First-principles data

DFT-r2SCAN gives Gd2 Ge1 Ni8 Si1 (Immm, orthorhombic) an alloy formation enthalpy from the Cmmm parent compounds GdNi₄Si and GdNi₄Ge of -0.040 meV atom⁻¹, a VRH Poisson's ratio of 0.305, an isotropic aggregate VP of 5.370 km s⁻¹, a S-wave velocity of the polycrystalline material of 2.845 km s⁻¹ and an elastic Debye temperature θD of 396.2 K.